Calculated properties

We ran PBEsol+DMFT on VHg (space group P21/m) and found that its largest long-lived d-shell local moment in the paramagnetic state is 0.552 Bohr magnetons, its maximum short-time (τ = 0) d-shell moment is 2.014 Bohr magnetons and its quasi-particle mass in units of the bare band mass is 1.550.

We ran PBEsol+DMFT on Mo4 Nb1 Ta2 W2 (space group C2/m, #12) and found that its largest long-lived d-shell local moment in the paramagnetic state is 0.070 Bohr magnetons, its maximum short-time (τ = 0) d-shell moment is 1.742 Bohr magnetons and its quasi-particle mass in units of the bare band mass is 1.050.

When Cr1 In1 (space group Fd-3m, #227) is calculated with PBEsol+DMFT, the largest long-lived d-shell local moment in the paramagnetic state is 4.416 Bohr magnetons and the maximum short-time (τ = 0) d-shell moment is 4.491 Bohr magnetons.

When Mn3 Se2 Sn2 (space group R-3m, #166) is calculated with PBEsol+DMFT, the largest long-lived d-shell local moment in the paramagnetic state is 2.422 Bohr magnetons and the maximum short-time (τ = 0) d-shell moment is 2.903 Bohr magnetons.